DFT results

[HSE06] interstitial O near the interface of monoclinic HfO2(001) on amorphous SiO2, 2.2 Å into the monoclinic HfO2 from interface 1, bonded to 2 Hf + 1 O at charge +2, bonded to 2 Hf + 1 Si at charge -2 (remark: one site in one model; a metastable level; the defect moves or rebonds away from this site; not converged with the cell's size; its depth differs with its charge; this method missed its lab check): transition level above valence band of amorphous SiO2 (-1/-2) = 2.19 eV, transition level below conduction band of amorphous SiO2 (-1/-2) = 5.28 eV